When BiBr (C2/m) is calculated with DFT-HSE06, the theoretical E_g^dir is 1.26 eV.

When As2MnO6 (P-31m) is calculated with r2SCAN+U, the theoretical E_g^dir is 2.77 eV.

We ran r2SCANh on Li3RbS4Ti (P2) and found that its theoretical E_g^dir is 3.50 eV, its mass per unit volume is 2.01 g cm⁻³ and its energy relative to the most stable decomposition products is 30 meV/atom.

When KSrI3 (Pnma) is calculated with DFT-HSE06, the theoretical E_g^dir is 5.01 eV.

When CsNpO4 (P21/c) is calculated with DFT-r2SCAN, the theoretical E_g^dir is 1.33 eV.

When BiCsF6Pb (P3m1) is calculated with DFT-HSE06, the theoretical E_g^dir is 5.35 eV.

We ran DFT-HSE06 on CaLi2O5Sc2 (Cm) and found that its theoretical E_g^dir is 5.97 eV, its mass per unit volume is 3.25 g cm⁻³ and its energy relative to the most stable decomposition products is 48 meV/atom.

When AcCl2H (P63/mmc) is calculated with DFT-HSE06, the theoretical E_g^dir is 6.06 eV.

When Bi2K2Sn (Ibam) is calculated with DFT-HSE06, the theoretical E_g^dir is 0.77 eV.

We ran DFT-HSE06 on Al2Cs2O7Sb2 (P-3m1) and found that its theoretical E_g^dir is 4.66 eV.

We ran DFT-HSE06 on Be2O6SrW (I41/a) and found that its theoretical E_g^dir is 4.88 eV and its theoretical band-gap energy (incl. SOC) is 4.79 eV.

We ran DFT-HSE06 on Li2MnOS (Imma) and found that its theoretical E_g^dir is 2.79 eV.

When AlLiS2 (P212121) is calculated with DFT-HSE06, the theoretical E_g^dir is 5.09 eV.

We ran DFT-HSE06 on AgBiW2O8 (I-4) and found that its theoretical E_g^dir is 4.00 eV.

When HgSe (I4) (no spin) is calculated with DFT-r2SCAN, the theoretical E_g^dir is 1.99 eV. When HgSe (F-43m) is measured, the band gap is 0.0 eV (zero-gap material).

We ran DFT-HSE06 on Br8SnThZn (I-4) and found that its theoretical E_g^dir is 4.05 eV.